DFT results

Within r2SCAN, with faces that a learned potential relaxed and DFT didn't, titanium oxide (Ti<sub>13</sub>O<sub>15</sub>) [Pm-3n] is found to have a formation energy of a 5 nm particle, from slabs that a learned potential relaxed and DFT didn't of -2.715 eV per atom.
In2SeS2 [Pbcn] was studied in PBEsol, with faces that a learned potential relaxed and DFT didn't, where its formation energy of a 5 nm particle, from slabs that a learned potential relaxed and DFT didn't equals -0.419 eV per atom.
Ni5SiO7 [C2/m] was studied in r2SCAN+U, with faces that a learned potential relaxed and DFT didn't, where its formation energy of a 5 nm particle, from slabs that a learned potential relaxed and DFT didn't equals -1.545 eV per atom.
hafnium vanadium oxide (Hf<sub>4</sub>V<sub>2</sub>O) [Fd-3m] was studied in r2SCAN, with faces that a learned potential relaxed and DFT didn't, where its formation energy of a 5 nm particle, from slabs that a learned potential relaxed and DFT didn't equals -0.507 eV per atom.
Within r2SCAN+rVV10, with faces that a learned potential relaxed and DFT didn't, Ba<sub>4</sub>InC<sub>6</sub>H<sub>4</sub> [P-3m1] is found to have a formation energy of a 5 nm particle, from slabs that a learned potential relaxed and DFT didn't of -0.227 eV per atom.
NbCo4Zn4 [I4/mmm] was studied in r2SCAN, with faces that a learned potential relaxed and DFT didn't, where its formation energy of a 5 nm particle, from slabs that a learned potential relaxed and DFT didn't equals 0.148 eV per atom.
Within r2SCAN, with faces that a learned potential relaxed and DFT didn't, Si4O7Te [P-62c] is found to have a formation energy of a 5 nm particle, from slabs that a learned potential relaxed and DFT didn't of -2.437 eV per atom.
vanadium telluride (V<sub>7</sub>Te) [Im-3m] was studied in r2SCAN, with faces that a learned potential relaxed and DFT didn't, where its formation energy of a 5 nm particle, from slabs that a learned potential relaxed and DFT didn't equals 0.233 eV per atom.
Within PBEsol, with faces that a learned potential relaxed and DFT didn't, AlInSiS<sub>4</sub> [I222] is found to have a formation energy of a 5 nm particle, from slabs that a learned potential relaxed and DFT didn't of -0.692 eV per atom.
Within r2SCAN, with faces that a learned potential relaxed and DFT didn't, Ta<sub>2</sub>La<sub>2</sub>O<sub>7</sub>Br<sub>2</sub> [C2/m] is found to have a formation energy of a 5 nm particle, from slabs that a learned potential relaxed and DFT didn't of -3.052 eV per atom.
Cu<sub>3</sub>Ge<sub>5</sub>P<sub>6</sub> [I-43m] was studied in r2SCAN+rVV10, with faces that a learned potential relaxed and DFT didn't, where its formation energy of a 5 nm particle, from slabs that a learned potential relaxed and DFT didn't equals 0.117 eV per atom.
platinum cadmium thallium boride (Pt<sub>4</sub>CdTlB<sub>2</sub>) [I-42m] (face: (0 0 1)) was studied in PBEsol, with faces that a learned potential relaxed and DFT didn't, where its formation energy of a 5 nm particle, from slabs that a learned potential relaxed and DFT didn't equals 0.018 eV per atom.
Bi6Nb5Se16 [Cm] was studied in r2SCAN+rVV10, with faces that a learned potential relaxed and DFT didn't, where its formation energy of a 5 nm particle, from slabs that a learned potential relaxed and DFT didn't equals -0.566 eV per atom.
Within r2SCAN, with faces that a learned potential relaxed and DFT didn't, RuIr [P-6m2] (face: (0 0 1)) is found to have a formation energy of a 5 nm particle, from slabs that a learned potential relaxed and DFT didn't of 0.347 eV per atom.
CsTi9AlSn2Bi4 [P-6m2] was studied in r2SCAN+rVV10, with faces that a learned potential relaxed and DFT didn't, where its formation energy of a 5 nm particle, from slabs that a learned potential relaxed and DFT didn't equals -0.181 eV per atom.
Within r2SCAN, with faces that a learned potential relaxed and DFT didn't, Nd2MgGe2 [P4/mbm] (face: (0 0 1)) is found to have a formation energy of a 5 nm particle, from slabs that a learned potential relaxed and DFT didn't of -0.610 eV per atom.